DFT results

## O abstraction from HCOOH* forming CHOH* and O* on Mo(321) functionalized with 1.8 acac per nm², 1.67 nm² cell, acac: acetylacetonate
harmonic transition-state theory on optB88-vdW//rev-vdW-DF2 results
remark: the same calculation in rev-vdW-DF2 missed its lab check on clean surfaces' barriers; the layer has a lower arrangement that the search missed
log10 of the forward rate constant in s⁻¹ (200 °C): 6.7
log10 of the forward rate constant in s⁻¹ (300 °C): 7.8
log10 of the forward rate constant in s⁻¹ (400 °C): 8.5
log10 of the backward rate constant in s⁻¹ (300 °C, per site at unit coverages): -2.9

## the reaction CH3CH2I* → C2H5* + I* on Ir(111) precovered with 7.8 CO per nm², 1.03 nm² cell
harmonic transition-state theory on optB88-vdW//rev-vdW-DF2 results
remark: the same calculation in rev-vdW-DF2 missed its lab check on clean surfaces' barriers; the layer rearranges into a higher form than its reference, and a lower one may exist; the barrier may be too high, as the path starts above the reactants' lowest state; further bonds break past the saddle
log10 of the forward rate constant in s⁻¹ (200 °C): 4.3
log10 of the forward rate constant in s⁻¹ (300 °C): 5.7
log10 of the forward rate constant in s⁻¹ (400 °C): 6.7
log10 of the backward rate constant in s⁻¹ (300 °C, per site at unit coverages): 0.7

## CHNC(a) → CH(a) + CN(a), RuAl(110), Al/Ru termination
harmonic transition-state theory on optB88-vdW//rev-vdW-DF2 results
remark: the same calculation in rev-vdW-DF2 missed its lab check on barriers
log10 of the forward rate constant in s⁻¹ (200 °C): 9.0
log10 of the forward rate constant in s⁻¹ (300 °C): 9.7
log10 of the forward rate constant in s⁻¹ (400 °C): 10.2
log10 of the backward rate constant in s⁻¹ (300 °C, per site at unit coverages): 0.9

## reaction NH2* + O* → NH* + OH* on Al-terminated D023-ZrAl3(110)
harmonic transition-state theory on RPBE//rev-vdW-DF2 results
log10 of the forward rate constant in s⁻¹ (200 °C, per site at unit coverages): -1.0
log10 of the forward rate constant in s⁻¹ (300 °C, per site at unit coverages): 1.5
log10 of the forward rate constant in s⁻¹ (400 °C, per site at unit coverages): 3.2
log10 of the backward rate constant in s⁻¹ (300 °C, per site at unit coverages): 6.6